First-principles data

Crystal	Space group	System	experimental value	Theory	Remark	Specific surface energy [J m⁻²]
FeB	I4_1/amd	(110) surface, 6.2 Å film	-	PET-OMat-S (machine-learned potential)	-	2.11
bcc Ta	-	(110) surface, 7.0 Å film	Ta (Im-3m): mean surface energy 2.5 J/m² (solid-vapor, at the melting point)	GGA-PBE	-	2.38
β-WP2	-	(010) surface, 5.6 Å film	-	AM05	doubtful: it includes the strain energy of another functional's geometry	1.57
rutile SnO2	P42/mnm	(100) surface, 11.9 Å film	-	GGA-PBEsol	-	1.30
beta-TaNO	-	(010) surface, 7.6 Å film	-	GGA-PBE	-	2.94
YbH2	Pnma	(110) surface, 8.9 Å film	-	MACE-MPA-0+D3(BJ) (machine-learned potential)	-	1.34
rutile IrO2	-	(100) surface, 9.1 Å film	-	GGA-PBE	-	1.94
zinc-blende CdTe	F-43m	(110) surface, 16.1 Å film	-	PET-OMAD-S (machine-learned potential)	-	0.26
rock-salt InN	-	(001) surface, 13.9 Å film	-	revPBE	doubtful: it includes the strain energy of another functional's geometry	0.53
Fe2BaPAs	I4mm	(100) surface, 5.8 Å film	-	SevenNet-l3i5 (machine-learned potential)	-	0.97
W3Ge2Si4	Fmm2	(010) surface, 20.8 Å film	-	PET-OMAD-S (machine-learned potential)	-	1.83
In2GaP2As	P3m1	(11-20) surface, 4.1 Å film	-	DFT-LDA	doubtful: it includes the strain energy of another functional's geometry	0.61